First-principles data

gaseous HfCl4(AsH3)⁻, doublet, anion of: (arsine)tetrachlorohafnium | ωB97X-D3(BJ) | largest Cl-Hf-Cl angle 154 degrees